## gas-phase proton-transfer reaction NbF4I + HI → NbF3I2 + HF
ωB97X-D3(BJ) results
r(Nb–I) for the bond formed in the first product: 2.60 Å
MBO(Nb–I) for the new bond in the first product: 1.22
partial atomic charge (Hirshfeld) on Nb in product 1: 0.82 e
new H–F bond length in the second product: 0.93 Å
MBO of the newly formed H–F bond in product 2: 0.97